- O vacancy in the vicinity of the a-In3GaZn2O8/a-Al2O3 interface, depth in a-Al2O3 = 2.2 Å, relative to interface 1: TASK (remark: one site in one model; shallow levels aren't counted; a nearby site is lower; a lower state of another sort isn't counted; a lower structure may be missing) stable charge state across the a-In3GaZn2O8 band gap 2 e
- silicon on the indium site near the interface of a-HfO2 on a-In3GaZn2O8, depth in a-In3GaZn2O8 = 3.3 Å, relative to interface 1: hybrid DFT (HSE06) (remark: one site in one model; shallow levels aren't counted) stable charge state across the a-In3GaZn2O8 band gap 1 e